Calculated properties

When a free-standing (001) slab of polar orthorhombic (Pca21) ZrO₂ with 6 cation layers (polar c axis, 1 O replaced by NH per 27 Å² cell on each surface, faces labeled by the as-cut polarization) is calculated with HSE06 on r²SCAN+rVV10 geometries (remark: not checked against measurements; the film left that phase as it relaxed, and what it became depends on the search; sensitive to the arrangement of H; the k-mesh can miss a band edge), the ionization energy at the positive polar face is 6.06 eV, the VBM depth below the vacuum level of the negative polar face is 6.06 eV, the Eea (positively polarised face) is 2.07 eV, the depth of the conduction band minimum below the vacuum level of the negative polar face is 2.07 eV and the calculated energy band gap (counting any surface states) is 3.99 eV. We ran HSE06 on r²SCAN+rVV10 geometries on a free-standing (100) slab of monoclinic (P21/c) HfO₂ with 6 cation layers (O adatoms bound as peroxide, 2 per 27 Å² on each surface) (remark: this method missed its lab check; the k-mesh can miss a band edge) and found that its ionization energy from the bulk VBM averaged over both surfaces is 10.24 eV. When a free-standing (112) film of 8 cation layers cut from tetragonal (P42/nmc) Hf0.5Zr0.5O2 (indexed on a 3.6 × 3.6 × 5.2 Å cell, Hf and Zr in alternate planes, with 1 × (O added as a peroxide) on each face per 37 Å² cell) is calculated with r²SCAN+rVV10 (remark: the same calculation in HSE06 missed its lab check; the k-mesh can miss a band edge), the ionization energy from the bulk VBM averaged over both surfaces is 7.59 eV.